{"compound": "ZnAlInO4", "space_group": "Imma", "method": "DD-r2SCANH", "calculated Eg [eV]": 5.2}
{"compound": "tetragonal MgMnCo2", "space_group": "P4/mmm, No. 123", "method": "PBEsol", "calculated Eg [eV]": 0.0}
{"compound": "rhombohedral ordered Sn0.2Si0.3Ge0.5", "space_group": "R3m, No. 160", "system": "shear strain of +1.5% between the [0001] and [1-100] directions", "method": "HSE06", "calculated Eg [eV]": 0.4}
{"compound": "tetragonal ordered Zr0.5Ti0.5PtSi", "space_group": "P-4m2, No. 115", "system": "-4.5% biaxial (001) strain at constant perpendicular cell length", "method": "LDA", "calculated Eg [eV]": 0.9}
{"compound": "rhombohedral YGaH6", "space_group": "R-3m, No. 166", "system": "at the lattice parameters of YRhH6", "method": "HSE06", "calculated Eg [eV]": 0.0}
{"compound": "orthorhombic Cs2Mg3SiAs4", "space_group": "C222, No. 21", "method": "PBEsol+D3(BJ)", "calculated Eg [eV]": 1.0}
{"compound": "tetragonal Fr5HBr4", "space_group": "I4/m, No. 87", "method": "HSE06", "calculated Eg [eV]": 3.5}
{"compound": "Zr2N2O", "space_group": "I4/mmm", "method": "MS2", "calculated Eg [eV]": 1.9}